DFT results

rev-vdW-DF2 predicts that SiCl3 on the Si-terminated (111) surface of NiSi2 precovered with 15.6 Ni/nm² (1.15 nm² cell) has a shortest bond from adsorbate Cl to surface Ni of 2.30 Å, a shortest bond from adsorbate Si to surface Ni of 2.20 Å and a longest Cl-Si bond length within the adsorbate of 2.21 Å.